Formula, Symmetry, measured, Functional, Remark, E_f [eV atom⁻¹]
CoAg2, Fm-3m, -, SevenNet-0 (machine-learned potential), -, 0.70
Hf₂LuZr, "Pmm2, no. 25", -, DFT-PBE, -, 0.03
Na2NiAs2, Cmcm, -, DFT-PBE, doubtful: it includes the strain energy of another functional's geometry, -0.30
MnO₆Pb₂V, "Pmm2, no. 25", -, RPBE, doubtful: it includes the strain energy of another functional's geometry, -1.59
rutile (O₂Ti), -, "formation enthalpy -945 kJ/mol (rutile, 298.15 K)", revTPSS, doubtful: it includes the strain energy of another functional's geometry, -2.99
COSc₂, "P6̄m2, no. 187", -, MACE-MPA-0 (machine-learned potential), -, -1.87
PbSSeSn, "R3m, no. 160", -, DFT (LDA), -, -0.49
Ag₂CuSn, "Pm, no. 6", -, PET-MAD-S 1.6 (machine-learned potential), -, 0.08